formula	case	method	remark	result
charge-compensated Y-doped tetragonal Hf0.5Zr0.5O2 (P42/nmc) with Y on 6.25% of cation sites and vacancies on 1.56% of O sites	clamped to the polar phase's (111) plane at +2% biaxial strain, in its own lowest orientation, one quasi-random Hf15Zr15Y2O63 cell	DFT (LDA)	not checked against measurements; the tetragonal cell is distorted, and is tetragonal only on average	minimum pseudocubic lattice parameter 5.064 Å; bpc (apc ≤ bpc ≤ cpc) 5.080 Å; largest pseudocubic lattice parameter 5.158 Å
pristine Cu(111)	reaction C2H5S* + H2 → EtSH + H* at a full inhibitor layer of ethanethiol (bound by EtSH → C2H5S* + ½ H2; 6.1 per nm²), 1.48 nm² cell	RPBE//r2SCAN+rVV10	r2SCAN+rVV10 missed its lab check on layers' densities and losses; a higher saddle may lie on the way	barrier height measured from the adsorbed state 1.28 eV; transition-state energy relative to the separated reactants 1.28 eV
amorphous In-Ga-Zn oxide (In:Ga:Zn = 10:1:1)	In atom (bonded to 5 O at 2.09 to 2.26 Å), defect-free, quenched sample 2	LAK on r2SCAN geometries	such values missed their lab check, which had only other elements; a learned potential made the glass	¹¹⁵In quadrupole coupling C_Q (eQV_zz/h) 329 MHz
180° DW on (010) in o-Hf0.5Zr0.5O2 (Pca21)	with the tetragonal pattern reversed and the polar layers shifted by half a cell, cations ordered in planes that alternate along c	r2SCAN+rVV10	not checked against measurements	computed band gap (of a single domain, on the supercell's k-mesh) 4.51 eV; computed band gap (with the walls, on the supercell's k-mesh) 3.92 eV; E_VBM − E_VBM(single domain) 0.43 eV; change in conduction band minimum from the single-domain value -0.16 eV
cubic diamond (carbon)	Si_C-H_i complex, charge +1, C1 symmetry, local vibrational mode: the highest of 2, an asymmetric C-H-C stretch	DFT-r2SCAN	rough, as the stretch pulls hard on its neighbours	harmonic frequency shift on replacing the defect's hydrogen with deuterium -889.8 1/cm; ratio of harmonic wavenumbers before and after replacing the H atom in the defect with deuterium 1.395
carbon at a Σ5 (001) twist grain boundary in face-centered cubic rhodium	interstitial, 2.77 solute atoms per nm²	r2SCAN + Landauer transport	this method missed its lab check on pure metals' clean boundaries; may not be converged	ΔRA relative to the clean boundary 0.057 fΩ m²; area-specific resistance 0.455 fΩ m²; R̄ 52.0 %; Landauer G/A 1.142 ×10¹⁵ S/m²
bond scission in adsorbed CH2NH2 yielding CH2NH* + H* on the Si/Ti-terminated (131) plane of the C54 polymorph of TiSi2 (Miller indices for a < b < c)	-	rev-vdW-DF2	-	N–H distance in the transition state, breaking bond 1.55 Å; transition-state imaginary-mode wavenumber with immobile slab atoms, sign dropped 744 1/cm; net charge on the adsorbate at the saddle point (Bader partitioning) -1.14 e; zero-point vibrational energy correction to the forward reaction barrier -0.22 eV
θ-TaN(0001), with a full layer of NH in the places of the next N	reaction N-H* + HfCl4 → N-HfCl3* + HCl, 0.89 nm² cell	optB88-vdW//r2SCAN+rVV10	r2SCAN+rVV10 missed its lab check on barriers; its electronic state is in doubt	barrier height measured from the adsorbed state 0.47 eV; transition-state energy relative to the separated reactants -0.80 eV